When Cu₃Pt₂Sc₄ [P3̄m1, No. 164] is calculated with DFT (r2SCAN), the EFG tensor eigenvalue V_zz for Pt is -4.52 ×10²¹ V/m² and the η_Q(Pt) is 0.00. We ran DFT (r2SCAN) on Al₄Pd₃IrLa₂ [P4̄m2, No. 115] and found that its EFG tensor eigenvalue V_zz for Ir is 7.03 ×10²¹ V/m² and its η_Q(Ir) is 0.00.